Calculations on the (0 1 0) surface plane of orthorhombic TaWSi [No. 46] (12.0 Å thick layer) with PET-MAD-S 1.6 (machine-learned potential) yield a surface energy of 3.4 J/m².
Calculations on the (0 0 1) surface plane of orthorhombic MoNi₂ [No. 63] (4.2 Å thick layer) with MS1 yield a work function of 4.8 eV.
Calculations on hexagonal Ta₂WMoSe₈ [No. 187] with rVV10 yield a density of states within about 0.4 eV of the Fermi level of 0.398 states/eV per atom.
Calculations on the neutral v_V defect in tetragonal VO [No. 129] (O-rich limit, 32-atom supercell) with r²SCAN (remark: doubtful: the cells may be in different spin or electronic states, so their differences needn't come from the stated change) yield a formation energy of -10.8 eV.
Calculations on Nb substituting for W in WSi2O6 [C2/c] (1 in 4) with PBEsol yield a density of states within about 0.4 eV of the Fermi level of 0.168 states/eV per atom.
Calculations on a (110) slab of SnAu (thickness ~15 Å, Bi replacing the outermost Sn atoms) with HSE06 yield a work function of 4.1 eV.
Calculations on Si substituting for Ga in Ba2Au6ZnGa [R-3m] (1 in 4) with HSE06 (remark: doubtful: it includes the strain energy of another functional's geometry) yield a substitution energy of 0.1 eV.
With HSEsol, we obtain for the F_S defect (next to 2 Hf and 1 Sb) in a sheet of HfSbS₄ (1 in every 24 substituted) (remark: doubtful) a work function of 6.0 eV.
Calculations on the (11-20) surface plane of rhombohedral InTeS₂ [No. 166] (13.2 Å thick layer) with r²SCAN yield a surface energy of 0.4 J/m².
With r²SCAN, we obtain for the Si_Al defect in monoclinic GaAlS₂Se [No. 8] (1 in every 6 substituted) a substitution energy of 3.1 eV.
With HSE06, we obtain for YLuLa6O2 [Pmma] a density of states within about 0.4 eV of the Fermi level of 0.741 states/eV per atom.
Calculations on monoclinic Nb₃WNi₄Ge₄ [No. 6] with SevenNet-0 (machine-learned potential) yield a formation energy of -0.4 eV per atom.
Calculations on Ga substituting for Sn in BaIn2Ir4Sn4 [I-42m] (1 in 12) with PET-OMat-S (machine-learned potential) yield a substitution energy of 0.0 eV.
Calculations on the P_O defect (next to 2 Ru) in hexagonal Ba₃ZrRu₂O₉ [No. 194] (1 in every 18 substituted) with PBEsol yield a substitution energy of 4.2 eV.
With HSE06, we obtain for MgLaPd2Ga [I-4m2] a density of states within about 0.4 eV of the Fermi level of 0.477 states/eV per atom.
Calculations on the (11-20) surface of Ru5Co2 [R-3m] (5.3 Å film) with PBEsol yield a magnetic moment of 0.5 μB per atom.